First-principles data

Within HSE06, a neutral vacant nitrogen site (next to 1 Ga) in In2Ga2N3As in R3m (32-atom cell) is found to have an electronic DOS in a window of about ±0.4 eV centered on the Fermi energy of 0.104 states/eV per atom. Within r²SCAN, In substituting for Ag in hcp Ag in P63/mmc (1 in 36) (remark: doubtful) is found to have an electronic DOS in a window of about ±0.4 eV centered on the Fermi energy of 0.232 states/eV per atom. CsAgF3 in I4/mcm was studied in PBEsol, where its electronic DOS in a window of about ±0.4 eV centered on the Fermi energy equals 0.253 states/eV per atom. Ba2TiTaO6 in Fm-3m was studied in r²SCAN (remark: doubtful), where its electronic DOS in a window of about ±0.4 eV centered on the Fermi energy equals 0.233 states/eV per atom. MgPtPdAg in Pmmm was studied in SOGGA11, where its electronic DOS in a window of about ±0.4 eV centered on the Fermi energy equals 0.420 states/eV per atom. A neutral interstitial boron atom in Ag9Cu in Pmmm (40-atom cell) was studied in LDA, where its electronic DOS in a window of about ±0.4 eV centered on the Fermi energy equals 0.272 states/eV per atom. Within r²SCAN, Nb4InAlC2 in Amm2 is found to have an electronic DOS in a window of about ±0.4 eV centered on the Fermi energy of 0.395 states/eV per atom. Within BLYP, a substitutional lanthanum impurity at the yttrium site (next to 2 Al, 10 Y and 1 Zn) in Y8ZnAl2 in P-1 (1 in 24) is found to have an electronic DOS in a window of about ±0.4 eV centered on the Fermi energy of 1.116 states/eV per atom. A substitutional mercury impurity at the indium site in beta-W-type Nb3In (1 in 8) was studied in PBEsol, where its electronic DOS in a window of about ±0.4 eV centered on the Fermi energy equals 1.291 states/eV per atom. Within HSE06, Ba2CaScTi2O9 in P-3m1 is found to have an electronic DOS in a window of about ±0.4 eV centered on the Fermi energy of 0.374 states/eV per atom and a Γ-point frequency of the computational cell's topmost phonon branch of 749.1 cm-1. Within optB88-vdW, a substitutional selenium impurity at the tellurium site in VSiTe in P4/nmm (1 in 8) is found to have an electronic DOS in a window of about ±0.4 eV centered on the Fermi energy of 0.595 states/eV per atom. A neutral vacant arsenic site in BiAs3 in R-3m (32-atom cell) was studied in r²SCAN (remark: doubtful: it relaxed to a cell whose proportions differ from the given one's by over 8%), where its electronic DOS in a window of about ±0.4 eV centered on the Fermi energy equals 0.193 states/eV per atom. Within r²SCAN, a neutral vacant zirconium site (site 3 of 5) in Hf2Zr5C3N4 in Cm (42-atom cell) is found to have an electronic DOS in a window of about ±0.4 eV centered on the Fermi energy of 0.208 states/eV per atom. Within PBEsol, LaIr2CoAl4 in R-3m is found to have an electronic DOS in a window of about ±0.4 eV centered on the Fermi energy of 0.433 states/eV per atom. Within LDA, Pt3Ni2CuAl6 in P2/m is found to have an electronic DOS in a window of about ±0.4 eV centered on the Fermi energy of 0.343 states/eV per atom. NbFe4Pd in F-43m was studied in HISS (remark: doubtful: the run may have ended in a false, metastable or unconverged electronic or spin state), where its electronic DOS in a window of about ±0.4 eV centered on the Fermi energy equals 0.482 states/eV per atom, its spin polarisation in the vicinity of the Fermi level equals -28.11 % and its maximum atom-resolved spin moment equals 2.993 μB.